Simulation summary

We ran r²SCAN+SOC on MgZnLa2In2 in Cmme and found that its density of states within about 0.4 eV of the Fermi level is 0.857 states/eV per atom and its energy relative to the Immm order is 12.60 meV/atom.
When URuB4 in Cmmm (+3% uniaxial strain along [001], other dimensions held) is calculated with DFT-PBEsol, the density of states within about 0.4 eV of the Fermi level is 0.991 states/eV per atom, the energy relative to the unstrained cell is 12.26 meV/atom and the uniaxial stress, positive in tension is 12.73 GPa.